Simulation summary

We ran optPBE-vdW on a Ca substitutional on Lu in Bi1 Lu1 O6 Sr2 (C2/m, monoclinic) (1 out of 4) and found that its computed widest DOS gap near the Fermi level E_F is 2.147 eV and its computed energy of the lowest unoccupied state relative to the highest occupied state is 0.000 eV. When a Co substitutional on Pd in Ni6 Pd1 W1 (P4/mmm, tetragonal) (1 out of 4) is calculated with PBEsol, the length of lattice vector a is 3.577 Å, the unit-cell parameter c is 7.120 Å, the avg. dopant–NN distance (12 neighbors) is 2.500 Å and the ΔV_atom/V_atom is -1.007 %. We ran LDA on a sheet of Bi1 In1 Sb2 Se6 (Cm, monoclinic) (number of layers: 1) and found that its hole effective mass (harmonic mean over directions) is 0.759 m₀. When a Cu substitutional on Zn in Al1 Zn1 (P4/mmm, tetragonal) (1 out of 16) is calculated with HSE06 (remark: doubtful), the substitution energy E_sub is -0.35 eV. We ran LAK on Al4 As3 B2 N2 P1 (P1, triclinic) (remark: doubtful: it includes the strain energy of another functional's geometry) and found that its alloy formation enthalpy from the Cm parent compounds Al2BNP2 and Al2BNAs2 is -1.325 meV per atom. We ran PBEsol+SOC on a Mn substitutional on Ni (site 1 of 2) in α-nickel molybdate (1 out of 4) (remark: doubtful) and found that its computed widest DOS gap near the Fermi level E_F is 0.559 eV. In the lab, undoped NiMoO4 (C2/m) shows a band gap of 2.2 eV. When a sheet of Se6 Sn2 V1 (C2/m, monoclinic) (2-layer) is calculated with r²SCAN+D3(BJ), the ionisation energy is 5.88 eV. We ran LDA on Cl1 H1 O1 Rb2 (010) (P21/m, monoclinic) (6.6-Å-thick slab) (remark: doubtful: it includes the strain energy of another functional's geometry) and found that its specific surface energy is 0.38 J/m2. We ran PBEsol on an As substitutional on P in Cu3 Mg2 P1 (P63/mmc, hexagonal) (1 out of 6) and found that its substitution energy E_sub is 0.36 eV. We ran PBEsol on Al3 Co1 Sc3 Sn2 (P-62m, hexagonal) and found that its electronic density of states near the Fermi level (within about 0.2 eV) is 0.361 states/eV per atom, its arithmetic mean of the Voigt and Reuss shear moduli is 64.65 GPa, its Young's modulus E in the Hill approximation is 157.3 GPa, its stiffness matrix element C11 is 161.8 GPa, its stiffness matrix element C12 is 54.12 GPa and its stiffness matrix element C13 is 57.59 GPa. We ran HSE06 on the (010) surface of Sr2ScSbO6 (P21/c) (5.7 Å film) and found that its specific surface energy is 1.22 J/m2. When a Ni substitutional on Cu in Cu1 Nb1 Rh2 (P4/mmm, tetragonal) (1 out of 8) is calculated with PBEsol, the substitution energy E_sub is -0.40 eV. When Mg substituting for Ga in InGaZnO4 (R3m) (1 in 4) is calculated with r²SCAN+rVV10, the total spin moment per cell is 0.996 Bohr magnetons and the largest on-site spin moment is 0.163 Bohr magnetons. When Co1 Fe7 (110) (Fmmm, orthorhombic) (4.0-Å-thick slab) is calculated with r2SCAN, the work function φ is 4.51 eV. When the neutral H interstitial in Al1 Cs1 F6 Hg1 (P312, trigonal) (supercell size: 27 atoms) is calculated with HSE06, the computed energy of the lowest unoccupied state relative to the highest occupied state is 1.450 eV, the total spin moment per cell is 1 Bohr magnetons and the largest on-site spin moment is 0.507 Bohr magnetons. We ran PBEsol on Mo2 Ta2 W3 (0001) (R-3m, rhombohedral) (12.9-Å-thick slab) and found that its work function φ is 4.16 eV.